1. CdBe4Te5 (space group I-4): DD-RSH-CAM with spin-orbit coupling computed difference between the lowest direct and fundamental band gaps (E_dir − E_g) in DD-RSH-CAM 0.68 eV
2. monoclinic Mg3Be4Te7 (space group P2_1): DD-RSH-CAM with spin-orbit coupling computed difference between the lowest direct and fundamental band gaps (E_dir − E_g) in DD-RSH-CAM 0.20 eV
3. monoclinic CuHgZnBeAlTe5 (space group C2): DD-RSH-CAM with spin-orbit coupling computed difference between the lowest direct and fundamental band gaps (E_dir − E_g) in DD-RSH-CAM 0.00 eV
4. CuPSe2 (space group P21/c): DD-RSH-CAM with spin-orbit coupling computed difference between the lowest direct and fundamental band gaps (E_dir − E_g) in DD-RSH-CAM 0.61 eV
5. tetragonal ordered Hg0.5Zn0.5Te (space group I-42d): DD-RSH-CAM with spin-orbit coupling computed difference between the lowest direct and fundamental band gaps (E_dir − E_g) in DD-RSH-CAM 0.00 eV
6. Ca2MgCdS4 (space group P4/mmm): DD-RSH-CAM with spin-orbit coupling computed difference between the lowest direct and fundamental band gaps (E_dir − E_g) in DD-RSH-CAM 0.28 eV
7. orthorhombic BeZn2Si3As6 (space group Pna2_1): DD-RSH-CAM with spin-orbit coupling computed difference between the lowest direct and fundamental band gaps (E_dir − E_g) in DD-RSH-CAM 0.18 eV
8. hexagonal AlTe (space group P6_3/mmc): DD-RSH-CAM with spin-orbit coupling computed difference between the lowest direct and fundamental band gaps (E_dir − E_g) in DD-RSH-CAM 1.07 eV
9. tetragonal NaAlGeTe4 (space group I-4): DD-RSH-CAM with spin-orbit coupling computed difference between the lowest direct and fundamental band gaps (E_dir − E_g) in DD-RSH-CAM 0.52 eV
10. trigonal Li3Ag14GaBr18 (space group P31m): DD-RSH-CAM with spin-orbit coupling computed difference between the lowest direct and fundamental band gaps (E_dir − E_g) in DD-RSH-CAM 0.17 eV
11. orthorhombic As2O5 (space group Pnma): DD-RSH-CAM with spin-orbit coupling computed difference between the lowest direct and fundamental band gaps (E_dir − E_g) in DD-RSH-CAM 0.01 eV
12. monoclinic TaNCl2 (space group C2/m): DD-RSH-CAM with spin-orbit coupling computed difference between the lowest direct and fundamental band gaps (E_dir − E_g) in DD-RSH-CAM 0.29 eV
13. triclinic Mg16Ge10Si6AsN31 (space group P1): DD-RSH-CAM with spin-orbit coupling computed difference between the lowest direct and fundamental band gaps (E_dir − E_g) in DD-RSH-CAM 0.01 eV
14. monoclinic Ca3CdZnAs2S2 (space group P2_1/m): DD-RSH-CAM with spin-orbit coupling computed difference between the lowest direct and fundamental band gaps (E_dir − E_g) in DD-RSH-CAM 0.04 eV
15. NaLiBe3O4 (space group P-1): DD-RSH-CAM computed difference between the lowest direct and fundamental band gaps (E_dir − E_g) in DD-RSH-CAM 0.15 eV
16. rhombohedral Tl3MgCdTa3O14 (space group R-3m): DD-RSH-CAM with spin-orbit coupling computed difference between the lowest direct and fundamental band gaps (E_dir − E_g) in DD-RSH-CAM 0.16 eV
17. tetragonal AgCuCdSiSe4 (space group I-4): DD-RSH-CAM with spin-orbit coupling computed difference between the lowest direct and fundamental band gaps (E_dir − E_g) in DD-RSH-CAM 0.00 eV
18. orthorhombic ScInAl2O6 (space group Pna2_1): DD-RSH-CAM with spin-orbit coupling computed difference between the lowest direct and fundamental band gaps (E_dir − E_g) in DD-RSH-CAM 0.00 eV
19. orthorhombic ordered In0.75Ga0.25N (space group Pmn2_1): DD-RSH-CAM with spin-orbit coupling computed difference between the lowest direct and fundamental band gaps (E_dir − E_g) in DD-RSH-CAM 0.00 eV
20. K2S2O7 (space group C2/c): DD-RSH-CAM computed difference between the lowest direct and fundamental band gaps (E_dir − E_g) in DD-RSH-CAM 0.03 eV
21. trigonal CsTh2As3 (space group P-3m1): DD-RSH-CAM with spin-orbit coupling computed difference between the lowest direct and fundamental band gaps (E_dir − E_g) in DD-RSH-CAM 0.17 eV
22. tetragonal Zn5In4Ga4S17 (space group I-4): DD-RSH-CAM with spin-orbit coupling computed difference between the lowest direct and fundamental band gaps (E_dir − E_g) in DD-RSH-CAM 0.00 eV
23. NaNdS2 (space group R-3m): DD-RSH-CAM (remark: 4f levels left out) computed difference between the lowest direct and fundamental band gaps (E_dir − E_g) in DD-RSH-CAM 0.69 eV
24. rhombohedral MgGeS2 (space group R-3m): DD-RSH-CAM with spin-orbit coupling computed difference between the lowest direct and fundamental band gaps (E_dir − E_g) in DD-RSH-CAM 0.28 eV